Relaxed structures from a DFT study of the etch step *TaOCl + *Cl → TaOCl2(g) (the Ta is an adatom, and takes Cl from the terrace) on Ta(110) with 3.3 Cl per nm² on its terrace

They can include metastable forms and reference structures, such as a clean host or a free molecule. Learned potentials proposed many of the starting structures, and made any amorphous part.

A slab (Cl5OTa65), relaxed in r2SCAN+rVV10 with the first 32 atoms held:
71
Lattice="11.4097 0 0 -3.8032 10.7572 0 0 0 25" pbc="T T F"
Ta 0.951 1.345 6
Ta 3.803 1.345 6
Ta 6.656 1.345 6
Ta 9.508 1.345 6
Ta 0 4.034 6
Ta 2.852 4.034 6
Ta 5.705 4.034 6
Ta 8.557 4.034 6
Ta -0.951 6.723 6
Ta 1.902 6.723 6
Ta 4.754 6.723 6
Ta 7.606 6.723 6
Ta -1.902 9.412 6
Ta 0.951 9.412 6
Ta 3.803 9.412 6
Ta 6.656 9.412 6
Ta 0 0 8.329
Ta 2.852 0 8.329
Ta 5.705 0 8.329
Ta 8.557 0 8.329
Ta -0.951 2.689 8.329
Ta 1.902 2.689 8.329
Ta 4.754 2.689 8.329
Ta 7.606 2.689 8.329
Ta -1.902 5.379 8.329
Ta 0.951 5.379 8.329
Ta 3.803 5.379 8.329
Ta 6.656 5.379 8.329
Ta -2.852 8.068 8.329
Ta 0 8.068 8.329
Ta 2.852 8.068 8.329
Ta 5.705 8.068 8.329
Ta 0.956 1.311 10.578
Ta 6.677 1.347 10.615
Ta -0.008 4.03 10.646
Ta 2.86 4.031 10.589
Ta 5.712 4.033 10.639
Ta -0.953 6.739 10.59
Ta 1.894 6.746 10.635
Ta 4.734 6.725 10.615
Ta -1.892 9.416 10.621
Ta 3.828 1.342 10.662
Ta 9.513 1.359 10.706
Ta 8.56 4.036 10.676
Ta 7.587 6.703 10.699
Ta 0.954 9.414 10.677
Ta 3.789 9.411 10.652
Ta 6.648 9.412 10.672
Ta 1.941 2.512 12.769
Ta -1.862 5.489 12.84
Ta 0.125 0.027 12.898
Ta 5.833 0.06 12.93
Ta 7.574 2.625 12.904
Ta 0.94 5.347 12.926
Ta 3.779 5.435 12.871
Ta -0.088 7.994 12.944
Ta 5.568 8.045 12.896
Ta -2.852 8.124 12.93
Ta 2.804 8.095 12.929
Ta -0.911 10.67 12.921
Ta 6.6 5.321 13.001
Ta 4.776 10.732 12.97
Ta 4.79 2.739 13.071
Ta -0.858 2.79 13.065
O 0.887 3.735 14.275
Cl 8.726 3.999 14.739
Cl 10.121 0.855 14.832
Cl 7.077 7.176 14.77
Cl 0.756 9.582 14.755
Ta 2.797 3.923 14.867
Cl 4.678 2.793 15.768

A slab (Cl5OTa65), relaxed in r2SCAN+rVV10 with the first 32 atoms held:
71
Lattice="11.4097 0 0 -3.8032 10.7572 0 0 0 25" pbc="T T F"
Ta 0.951 1.345 6
Ta 3.803 1.345 6
Ta 6.656 1.345 6
Ta 9.508 1.345 6
Ta 0 4.034 6
Ta 2.852 4.034 6
Ta 5.705 4.034 6
Ta 8.557 4.034 6
Ta -0.951 6.723 6
Ta 1.902 6.723 6
Ta 4.754 6.723 6
Ta 7.606 6.723 6
Ta -1.902 9.412 6
Ta 0.951 9.412 6
Ta 3.803 9.412 6
Ta 6.656 9.412 6
Ta 0 0 8.329
Ta 2.852 0 8.329
Ta 5.705 0 8.329
Ta 8.557 0 8.329
Ta -0.951 2.689 8.329
Ta 1.902 2.689 8.329
Ta 4.754 2.689 8.329
Ta 7.606 2.689 8.329
Ta -1.902 5.379 8.329
Ta 0.951 5.379 8.329
Ta 3.803 5.379 8.329
Ta 6.656 5.379 8.329
Ta -2.852 8.068 8.329
Ta 0 8.068 8.329
Ta 2.852 8.068 8.329
Ta 5.705 8.068 8.329
Ta 0.955 1.311 10.577
Ta 6.676 1.347 10.616
Ta -0.008 4.03 10.647
Ta 2.86 4.03 10.589
Ta 5.712 4.033 10.639
Ta -0.954 6.74 10.592
Ta 1.894 6.747 10.635
Ta 4.734 6.726 10.615
Ta -1.893 9.417 10.62
Ta 3.826 1.342 10.662
Ta 9.513 1.36 10.707
Ta 8.561 4.037 10.677
Ta 7.587 6.704 10.699
Ta 0.954 9.414 10.678
Ta 3.789 9.413 10.652
Ta 6.648 9.413 10.672
Ta 1.937 2.514 12.769
Ta -1.864 5.488 12.842
Ta 0.122 0.029 12.898
Ta 5.83 0.061 12.929
Ta 7.571 2.626 12.903
Ta 0.938 5.35 12.925
Ta 3.78 5.436 12.87
Ta -0.089 7.996 12.946
Ta 5.569 8.046 12.895
Ta -2.852 8.127 12.928
Ta 2.806 8.095 12.927
Ta -0.916 10.671 12.921
Ta 6.601 5.323 13.001
Ta 4.773 10.731 12.971
Ta 4.785 2.741 13.067
Ta -0.863 2.791 13.064
O 0.89 3.74 14.277
Cl 8.726 3.996 14.74
Cl 10.118 0.857 14.831
Cl 7.079 7.176 14.771
Cl 0.743 9.596 14.755
Ta 2.798 3.931 14.867
Cl 4.678 2.8 15.767

A slab (Cl5OTa65), relaxed in r2SCAN+rVV10 with the first 32 atoms held:
71
Lattice="11.4097 0 0 -3.8032 10.7572 0 0 0 25" pbc="T T F"
Ta 0.951 1.345 6
Ta 3.803 1.345 6
Ta 6.656 1.345 6
Ta 9.508 1.345 6
Ta 0 4.034 6
Ta 2.852 4.034 6
Ta 5.705 4.034 6
Ta 8.557 4.034 6
Ta -0.951 6.723 6
Ta 1.902 6.723 6
Ta 4.754 6.723 6
Ta 7.606 6.723 6
Ta -1.902 9.412 6
Ta 0.951 9.412 6
Ta 3.803 9.412 6
Ta 6.656 9.412 6
Ta 0 0 8.329
Ta 2.852 0 8.329
Ta 5.705 0 8.329
Ta 8.557 0 8.329
Ta -0.951 2.689 8.329
Ta 1.902 2.689 8.329
Ta 4.754 2.689 8.329
Ta 7.606 2.689 8.329
Ta -1.902 5.379 8.329
Ta 0.951 5.379 8.329
Ta 3.803 5.379 8.329
Ta 6.656 5.379 8.329
Ta -2.852 8.068 8.329
Ta 0 8.068 8.329
Ta 2.852 8.068 8.329
Ta 5.705 8.068 8.329
Ta 0.936 1.337 10.583
Ta 3.802 1.347 10.643
Ta 6.668 1.335 10.598
Ta -0.026 4.049 10.648
Ta 2.845 4.046 10.579
Ta 5.729 4.04 10.624
Ta 4.731 6.726 10.613
Ta -0.953 6.754 10.615
Ta 3.786 9.396 10.632
Ta 9.518 1.354 10.69
Ta 8.551 4.033 10.675
Ta 1.878 6.728 10.658
Ta 7.603 6.713 10.71
Ta -1.885 9.43 10.659
Ta 0.945 9.427 10.684
Ta 6.657 9.399 10.67
Ta 1.758 2.685 12.767
Ta 0.097 0.035 12.88
Ta 5.833 0.041 12.913
Ta 7.546 2.59 12.901
Ta 4.749 2.713 12.901
Ta 3.82 5.409 12.86
Ta -1.847 5.482 12.875
Ta 5.585 8.02 12.899
Ta 2.817 8.091 12.888
Ta 4.746 10.689 12.937
Ta 2.855 0.114 13.027
Ta 10.427 2.75 12.994
Ta 6.627 5.294 13.025
Ta -2.851 8.142 12.96
Ta -0.096 8.063 12.953
Ta 0.922 5.391 13.098
O 3.293 2.086 14.245
Cl 8.544 4.055 14.727
Cl 10.019 0.888 14.782
Cl 7.078 7.194 14.795
Cl 0.689 9.694 14.779
Ta 2.814 3.954 14.857
Cl 1.128 5.363 15.766

A slab (Cl3Ta64), relaxed in r2SCAN+rVV10 with the first 32 atoms held:
67
Lattice="11.4097 0 0 -3.8032 10.7572 0 0 0 25" pbc="T T F"
Ta 0.951 1.345 6
Ta 3.803 1.345 6
Ta 6.656 1.345 6
Ta 9.508 1.345 6
Ta 0 4.034 6
Ta 2.852 4.034 6
Ta 5.705 4.034 6
Ta 8.557 4.034 6
Ta -0.951 6.723 6
Ta 1.902 6.723 6
Ta 4.754 6.723 6
Ta 7.606 6.723 6
Ta -1.902 9.412 6
Ta 0.951 9.412 6
Ta 3.803 9.412 6
Ta 6.656 9.412 6
Ta 0 0 8.329
Ta 2.852 0 8.329
Ta 5.705 0 8.329
Ta 8.557 0 8.329
Ta -0.951 2.689 8.329
Ta 1.902 2.689 8.329
Ta 4.754 2.689 8.329
Ta 7.606 2.689 8.329
Ta -1.902 5.379 8.329
Ta 0.951 5.379 8.329
Ta 3.803 5.379 8.329
Ta 6.656 5.379 8.329
Ta -2.852 8.068 8.329
Ta 0 8.068 8.329
Ta 2.852 8.068 8.329
Ta 5.705 8.068 8.329
Ta 0.958 1.339 10.636
Ta 3.802 1.337 10.65
Ta 9.517 1.346 10.648
Ta 6.66 1.355 10.598
Ta 0.013 4.025 10.634
Ta 2.858 4.031 10.644
Ta 5.702 4.026 10.616
Ta -0.961 6.712 10.611
Ta 1.899 6.729 10.648
Ta 4.75 6.724 10.647
Ta -1.887 9.422 10.627
Ta 3.795 9.415 10.646
Ta 8.559 4.041 10.705
Ta 7.603 6.717 10.687
Ta 0.952 9.415 10.68
Ta 6.653 9.409 10.667
Ta 0.978 5.348 12.845
Ta 4.771 10.725 12.845
Ta 0.024 0.033 12.878
Ta 5.766 0.118 12.917
Ta 7.552 2.642 12.945
Ta -0.879 2.67 12.903
Ta 1.905 2.652 12.887
Ta 4.75 2.705 12.871
Ta 6.564 5.314 12.914
Ta 3.798 5.405 12.874
Ta -0.064 7.965 12.921
Ta -2.802 8.135 12.918
Ta 2.869 8.081 12.915
Ta 5.645 8.054 12.924
Ta -0.965 10.747 12.901
Ta -1.818 5.429 12.958
Cl 7.291 6.93 14.729
Cl 1.079 9.333 14.701
Cl 9.014 3.697 14.759

A slab (Cl3Ta64), relaxed in r2SCAN+rVV10 with the first 32 atoms held:
67
Lattice="11.4097 0 0 -3.8032 10.7572 0 0 0 25" pbc="T T F"
Ta 0.951 1.345 6
Ta 3.803 1.345 6
Ta 6.656 1.345 6
Ta 9.508 1.345 6
Ta 0 4.034 6
Ta 2.852 4.034 6
Ta 5.705 4.034 6
Ta 8.557 4.034 6
Ta -0.951 6.723 6
Ta 1.902 6.723 6
Ta 4.754 6.723 6
Ta 7.606 6.723 6
Ta -1.902 9.412 6
Ta 0.951 9.412 6
Ta 3.803 9.412 6
Ta 6.656 9.412 6
Ta 0 0 8.329
Ta 2.852 0 8.329
Ta 5.705 0 8.329
Ta 8.557 0 8.329
Ta -0.951 2.689 8.329
Ta 1.902 2.689 8.329
Ta 4.754 2.689 8.329
Ta 7.606 2.689 8.329
Ta -1.902 5.379 8.329
Ta 0.951 5.379 8.329
Ta 3.803 5.379 8.329
Ta 6.656 5.379 8.329
Ta -2.852 8.068 8.329
Ta 0 8.068 8.329
Ta 2.852 8.068 8.329
Ta 5.705 8.068 8.329
Ta 9.501 1.343 10.632
Ta 0.942 1.351 10.601
Ta 6.658 1.358 10.62
Ta -0.001 4.041 10.633
Ta 5.7 4.029 10.633
Ta -0.962 6.716 10.62
Ta 4.759 6.72 10.599
Ta 7.609 6.729 10.633
Ta 3.799 1.349 10.657
Ta 2.85 4.036 10.69
Ta 8.554 4.036 10.669
Ta 1.897 6.725 10.656
Ta -1.907 9.415 10.657
Ta 0.945 9.416 10.689
Ta 3.8 9.416 10.656
Ta 6.653 9.415 10.69
Ta 10.418 2.717 12.832
Ta 6.663 5.374 12.849
Ta 2.829 0.016 12.902
Ta 8.535 0.032 12.903
Ta 0.066 0.102 12.937
Ta 5.766 0.102 12.938
Ta 1.827 2.593 12.937
Ta 4.763 2.689 12.874
Ta 7.568 2.653 12.907
Ta -1.881 5.426 12.907
Ta 0.913 5.39 12.904
Ta 3.87 5.476 12.935
Ta -0.076 7.976 12.938
Ta 5.635 7.972 12.935
Ta -2.849 8.059 12.874
Ta 2.853 8.067 12.86
Cl 2.625 4.197 14.719
Cl 0.788 9.528 14.724
Cl 6.424 9.574 14.719

A slab (Cl3Ta64), relaxed in r2SCAN+rVV10 with the first 32 atoms held:
67
Lattice="11.4097 0 0 -3.8032 10.7572 0 0 0 25" pbc="T T F"
Ta 0.951 1.345 6
Ta 3.803 1.345 6
Ta 6.656 1.345 6
Ta 9.508 1.345 6
Ta 0 4.034 6
Ta 2.852 4.034 6
Ta 5.705 4.034 6
Ta 8.557 4.034 6
Ta -0.951 6.723 6
Ta 1.902 6.723 6
Ta 4.754 6.723 6
Ta 7.606 6.723 6
Ta -1.902 9.412 6
Ta 0.951 9.412 6
Ta 3.803 9.412 6
Ta 6.656 9.412 6
Ta 0 0 8.329
Ta 2.852 0 8.329
Ta 5.705 0 8.329
Ta 8.557 0 8.329
Ta -0.951 2.689 8.329
Ta 1.902 2.689 8.329
Ta 4.754 2.689 8.329
Ta 7.606 2.689 8.329
Ta -1.902 5.379 8.329
Ta 0.951 5.379 8.329
Ta 3.803 5.379 8.329
Ta 6.656 5.379 8.329
Ta -2.852 8.068 8.329
Ta 0 8.068 8.329
Ta 2.852 8.068 8.329
Ta 5.705 8.068 8.329
Ta 0.959 1.346 10.636
Ta 3.798 1.334 10.622
Ta 9.518 1.339 10.601
Ta -0.953 6.718 10.629
Ta 1.897 6.727 10.6
Ta 7.614 6.732 10.62
Ta 0.949 9.419 10.632
Ta 6.651 9.408 10.632
Ta 6.656 1.343 10.662
Ta 0.006 4.031 10.69
Ta 2.857 4.03 10.659
Ta 5.709 4.033 10.689
Ta 8.565 4.032 10.654
Ta 4.754 6.725 10.655
Ta -1.903 9.412 10.668
Ta 3.801 9.413 10.689
Ta -0.019 8.078 12.839
Ta -3.779 10.733 12.842
Ta 2.882 0.039 12.905
Ta 8.628 0.096 12.934
Ta 4.691 2.589 12.936
Ta 10.397 2.588 12.937
Ta 1.92 2.666 12.906
Ta 7.631 2.685 12.892
Ta 3.794 5.392 12.871
Ta 9.497 5.398 12.868
Ta 1.022 5.471 12.936
Ta 6.726 5.47 12.936
Ta 2.784 7.97 12.935
Ta 8.529 8.027 12.903
Ta 5.737 8.054 12.879
Ta 1.881 10.751 12.899
Cl 0.228 3.874 14.721
Cl 5.897 3.896 14.723
Cl 3.59 9.566 14.72

A slab (Cl5OTa65), relaxed in r2SCAN+rVV10 with the first 32 atoms held:
71
Lattice="11.4097 0 0 -3.8032 10.7572 0 0 0 25" pbc="T T F"
Ta 0.951 1.345 6
Ta 3.803 1.345 6
Ta 6.656 1.345 6
Ta 9.508 1.345 6
Ta 0 4.034 6
Ta 2.852 4.034 6
Ta 5.705 4.034 6
Ta 8.557 4.034 6
Ta -0.951 6.723 6
Ta 1.902 6.723 6
Ta 4.754 6.723 6
Ta 7.606 6.723 6
Ta -1.902 9.412 6
Ta 0.951 9.412 6
Ta 3.803 9.412 6
Ta 6.656 9.412 6
Ta 0 0 8.329
Ta 2.852 0 8.329
Ta 5.705 0 8.329
Ta 8.557 0 8.329
Ta -0.951 2.689 8.329
Ta 1.902 2.689 8.329
Ta 4.754 2.689 8.329
Ta 7.606 2.689 8.329
Ta -1.902 5.379 8.329
Ta 0.951 5.379 8.329
Ta 3.803 5.379 8.329
Ta 6.656 5.379 8.329
Ta -2.852 8.068 8.329
Ta 0 8.068 8.329
Ta 2.852 8.068 8.329
Ta 5.705 8.068 8.329
Ta 6.67 1.34 10.604
Ta 0.948 1.36 10.646
Ta 9.522 1.36 10.631
Ta -0.021 4.05 10.648
Ta 2.828 4.029 10.585
Ta 5.707 4.035 10.64
Ta -0.979 6.715 10.614
Ta 1.871 6.742 10.645
Ta 4.761 6.746 10.585
Ta -1.896 9.412 10.646
Ta 6.671 9.409 10.642
Ta 3.812 1.329 10.672
Ta 8.547 4.04 10.69
Ta 7.6 6.708 10.665
Ta 0.946 9.421 10.681
Ta 3.8 9.404 10.69
Ta 3.751 5.524 12.734
Ta 0.018 0.025 12.85
Ta 8.616 0.013 12.941
Ta 5.813 0.076 12.89
Ta 7.626 2.554 12.92
Ta -0.947 2.709 12.876
Ta 1.848 2.698 12.919
Ta 4.806 2.725 12.949
Ta -0.135 8.036 12.919
Ta 5.73 7.986 12.89
Ta 8.519 8.089 12.87
Ta 6.537 5.323 13.027
Ta 0.882 5.416 13.05
Ta 9.466 5.482 12.964
Ta 2.787 8.078 13
Ta -0.964 10.751 12.952
O 4.865 4.373 14.247
Cl 0.988 9.405 14.74
Cl 8.191 4.204 14.788
Cl 4.391 9.043 14.788
Ta 2.879 4.292 14.878
Cl 3.311 1.781 14.967
Cl 1.085 5.523 15.763

A slab (Cl5OTa65), relaxed in r2SCAN+rVV10 with the first 32 atoms held:
71
Lattice="11.4097 0 0 -3.8032 10.7572 0 0 0 25" pbc="T T F"
Ta 0.951 1.345 6
Ta 3.803 1.345 6
Ta 6.656 1.345 6
Ta 9.508 1.345 6
Ta 0 4.034 6
Ta 2.852 4.034 6
Ta 5.705 4.034 6
Ta 8.557 4.034 6
Ta -0.951 6.723 6
Ta 1.902 6.723 6
Ta 4.754 6.723 6
Ta 7.606 6.723 6
Ta -1.902 9.412 6
Ta 0.951 9.412 6
Ta 3.803 9.412 6
Ta 6.656 9.412 6
Ta 0 0 8.329
Ta 2.852 0 8.329
Ta 5.705 0 8.329
Ta 8.557 0 8.329
Ta -0.951 2.689 8.329
Ta 1.902 2.689 8.329
Ta 4.754 2.689 8.329
Ta 7.606 2.689 8.329
Ta -1.902 5.379 8.329
Ta 0.951 5.379 8.329
Ta 3.803 5.379 8.329
Ta 6.656 5.379 8.329
Ta -2.852 8.068 8.329
Ta 0 8.068 8.329
Ta 2.852 8.068 8.329
Ta 5.705 8.068 8.329
Ta 9.514 1.344 10.594
Ta 0.963 1.357 10.645
Ta 2.839 4.041 10.648
Ta 5.685 4.014 10.591
Ta 8.568 4.036 10.649
Ta 1.865 6.719 10.618
Ta 4.727 6.733 10.648
Ta 7.609 6.757 10.578
Ta -1.894 9.421 10.645
Ta 6.65 9.413 10.633
Ta 6.671 1.327 10.663
Ta 3.809 1.364 10.658
Ta -0.008 4.037 10.682
Ta -0.969 6.703 10.654
Ta 0.953 9.415 10.701
Ta 3.788 9.419 10.679
Ta 6.625 5.524 12.738
Ta 8.496 8.05 12.838
Ta -3.767 10.734 12.849
Ta 8.692 0.039 12.923
Ta 2.807 0.083 12.913
Ta 10.46 2.557 12.902
Ta 1.916 2.718 12.939
Ta 4.712 2.699 12.922
Ta 0.885 5.478 12.949
Ta 2.749 7.992 12.897
Ta 5.673 8.099 12.908
Ta 7.685 2.704 12.971
Ta 9.391 5.344 13.025
Ta 3.757 5.383 13.033
Ta -0.07 8.033 12.965
Ta 1.971 10.748 13.024
O 7.76 4.383 14.243
Cl 3.845 9.35 14.741
Cl 0.257 3.82 14.769
Cl 0.341 9.772 14.808
Ta 5.753 4.318 14.877
Cl 6.184 1.821 15.014
Cl 3.933 5.527 15.743
